Q: What does r2SCAN+rVV10 give for GeF₂(100) [P2₁2₁2₁] covered by Ir₂Si(001) [Pnma]?
A: The shortest distance across is 1.67 Å and the interface dipole is 0.09 eV.

Q: What does HSE06 give for the Br interstitial at the interface between GaP and the Si(001) substrate (1.69×10¹⁴ per cm²)?
A: The energy relative to the main interface site (as an interstitial, in the interior of Si) is 0.30 eV, the energy relative to the main interface site (as an interstitial, in the interface) is 0.00 eV and the energy relative to the main interface site (as an interstitial, in the interior of GaP) is 0.47 eV.

Q: What does r2SCAN give for substitutional P on the Si site at the Er₃Si₅(0001)/Si(111) interface (0.65×10¹⁴ per cm²) (remark: an idealized interface; this method failed its lab check)?
A: The segregation energy (from the interior of Si) is -0.78 eV, the segregation energy (from the interior of Er3Si5) is -0.15 eV and the shift of the electron barrier (doped less clean) is 0.01 eV.

Q: What does r2SCAN+rVV10 give for Zr₃GeO₈(103) [I4̄2m] covered by Fe(110) [Im3̄m]?
A: The shortest distance across is 1.94 Å and the interface dipole is 0.48 eV.

Q: What does r2SCAN with HSE06 band edges give for a crystalline CuTc/amorphous ZrO₂ gate stack, with 2 O/nm² at the interface (remark: a learned potential made the glass; doubtful)?
A: The hole barrier is 3.318 eV.

Task: estimate the r2SCAN with HSE06 band edges result for the Si(110)/Zr₂Si interface, with interfacial Au (remark: this method failed its lab check).
Answer: electron barrier 0.47 eV and hole barrier 0.65 eV

Task: estimate the r2SCAN with HSE06 band edges result for the AlN(101̄0)/Ni₅Ga₃ interface (remark: this method failed its lab check).
Answer: electron barrier 2.63 eV and hole barrier 2.97 eV

Task: estimate the r2SCAN+rVV10 with HSE06 band edges result for an Ag(111) [Fm3̄m] contact on InF₃(0001) [R3̄c] (remark: this method failed a lab check: a barrier's change between two metals on one substrate).
Answer: electron barrier 1.42 eV and hole barrier 5.02 eV

Q: What does r2SCAN+rVV10 give for La₂SiO₅(100) [P2₁/c] covered by PdGa(110) [P2₁3] (remark: this method failed a lab check: work of separation)?
A: The work of separation is 0.92 J/m².

Q: What does r2SCAN give for substitutional As on the Ge site at the GeO₂/Ge(111) interface (1.79×10¹⁴ per cm²) (remark: a nearly equal site gives another shift; energies inside the oxide are probably several eV too high; an idealized interface; this method failed its lab check)?
A: The energy relative to the main interface site (in place of O, in the interior of GeO2) is 0.45 eV and the energy relative to the main interface site (in place of Ge, in the interior of GeO2) is 2.16 eV.

Task: estimate the r2SCAN with HSE06 band edges result for the Si(111)/MgB₂ interface (remark: this method failed its lab check).
Answer: electron barrier 0.27 eV and hole barrier 0.85 eV

Q: What does r2SCAN+rVV10 give for Au(111)/BaWO₄(101) (remark: this method failed a lab check: a work of adhesion's change between two substrates)?
A: The work of separation is 0.46 J/m², the work of adhesion (at most twice the metal's surface energy) is 0.46 J/m² and the contact angle is 129 degrees.

Q: What does r2SCAN+rVV10 give for SrBi₂O₄(100) [C2/m] covered by CdZnTe₂(112) [P4̄m2] [zincblende (110)]?
A: The work of separation is 0.32 J/m², the shortest distance across is 2.32 Å and the interface dipole is 1.32 eV.

Q: What does r2SCAN give for a crystalline Sc/amorphous HfO₂ gate stack, with 2 O/nm² at the interface (remark: a learned potential made the glass; this method failed its lab check)?
A: The effective work function is 3.446 eV.

Q: What does a dielectric-dependent hybrid + SOC give for SrSnO3/LaScO3 on LaInO3(001)?
A: The hole barrier from the first layer into the second is -0.568 eV, the calculated first layer's gap is 3.935 eV and the calculated second layer's gap is 6.049 eV.

Task: estimate the r2SCAN+rVV10 result for Re(0001)/PdCoO₂(011̄2) (remark: this method failed its lab check).
Answer: work of separation 2.84 J/m², work of adhesion (at most twice the metal's surface energy) 2.84 J/m² and contact angle 97 degrees